We ran r2SCAN on Gd2AgSi3 in Imm2 and found that its nearest neighbours (Si–Si) is 2.31 Å, its nearest neighbours (Ag–Si) is 2.42 Å and its nearest neighbours (Gd–Si) is 3.09 Å.